DFT results

r2SCAN+rVV10 gives hexagonal Ga4TeSe3 (P63mc) an electron mass m* in the basal (ab) plane of 0.15 m_e and an electron effective mass along the c axis of 0.17 m_e.
r2SCAN+rVV10 predicts that orthorhombic LaMnInSe3 (Cmcm) has an electron effective mass along the c axis of 2.3 m_e, an electron effective mass along the a axis of 5.4 m_e and a m_e* along b of 13 m_e.
r2SCAN predicts that orthorhombic BaCa3Ge2 (Pmc21) has an electron effective mass along the a axis of 0.14 m_e, an electron effective mass along the c axis of 0.51 m_e and a m_e* along b of 0.61 m_e.
r2SCAN+rVV10 gives trigonal InSiTe3 (P-31m) an electron mass m* in the basal (ab) plane of 0.36 m_e and an electron effective mass along the c axis of 0.33 m_e.
r2SCAN+U gives FrRa2Ni2F9 (R3m) an electron mass m* in the basal (ab) plane of 8.7 m_e.
r2SCAN+rVV10 predicts that tetragonal RbAg2AsS4 (I-42m) has an electron mass m* in the basal (ab) plane of 0.25 m_e and an electron effective mass along the c axis of 0.33 m_e.
r2SCAN+rVV10 predicts that orthorhombic LiInCl2 (Ima2) has an electron effective mass along the c axis of 0.84 m_e, an electron effective mass along the a axis of 1.1 m_e and a m_e* along b of 1.4 m_e.
r2SCAN+rVV10 predicts that C9H14O3 (P-1) has an electron effective mass at 7° from [01−1] of 1.8 m_e, an electron effective mass at 7° from [011] of 4.7 m_e and an effective mass of conduction electrons along a direction inclined 4° to the reciprocal lattice vector a* of 9.9 m_e.
r2SCAN predicts that tetragonal RbTl2NpF8 (I-4m2) has an electron mass m* in the basal (ab) plane of 11 m_e.
r2SCAN+U gives monoclinic NiAsO4·H2O (C2/c) a m_e* at 14° from a of 2.3 m_e, a m_e* along b of 3.4 m_e and a m_e* at 14° from the ab-plane normal of 9.3 m_e.
r2SCAN predicts that monoclinic SrTi(AsO4)2 (C2/m) has a m_e* along b of 0.86 m_e and an electron effective mass along the a axis of 1.7 m_e.
r2SCAN gives rhombohedral Li3YS3 (R-3) an electron mass m* in the basal (ab) plane of 0.94 m_e and an electron effective mass along the c axis of 5.9 m_e.
r2SCAN+rVV10 predicts that monoclinic BaAs2S4 (P21/c) has a m_e* along b of 0.93 m_e, an electron effective mass perpendicular to the bc plane of 1.1 m_e and an electron effective mass along the c axis of 2.8 m_e.
r2SCAN predicts that hexagonal KLiS (P63/mmc) has an electron mass m* in the basal (ab) plane of 0.50 m_e and an electron effective mass along the c axis of 0.26 m_e.
r2SCAN+U predicts that BaYCrO4 (Pnma) has a m_e* along b of 3.0 m_e and an electron effective mass along the c axis of 4.1 m_e.
r2SCAN+U gives triclinic Cu2NbV3(PO4)6 (P1) a conduction-band effective mass 18° off the ac-plane normal of 36 m_e.